r2SCAN+rVV10 run on H-terminated Ge(100)-(2×1) (one H per dimer atom), etch step (*Ge)2(*GeH)GeCl + HF(g) → (*Ge)2GeClF + *GeH2 (HF breaking the Ge-Ge dimer bond), 1.28 nm² cell finished: interatomic distance between the newly bonded Ge and F atoms in the product = 1.77 angstrom, interatomic distance between the newly bonded Ge and H atoms in the product = 1.52 angstrom